First-principles data

clean Mo(110), surface Mo atom (bonded to H and 10 Mo, and to C of the adsorbate; level with the adsorbate-free surface's top heavy atom) beside intact adsorbed HCHO, adsorbed at a surface density of 0.89 × 10¹⁴ per cm² | r2SCAN+rVV10 | length of the Mo–H bond 2.08 Å | smallest bond length d(Mo–Mo) 2.64 Å | longest Mo–Mo bond length 3.27 Å | interatomic distance of the Mo-C bond (substrate to adsorbate) 2.27 Å